Simulation summary

Crystal & Symmetry & System & Theory & Mean NN distance [angstrom] & Slab thickness between the outermost nuclei [angstrom] & Minimum atomic pair distance r$_{min}$ [angstrom] \\
\hline
Y$_4$Ga$_2$N & I4/mmm, no. 139 & (001)-oriented surface, 14.8 Å thick & r2SCAN & 2.576 & 12.37 & 2.321 \\
CaY2Au3 & P4/mmm & (101) surface, 10.1 Å film & r2SCAN & 2.977 & 8.758 & 2.901 \\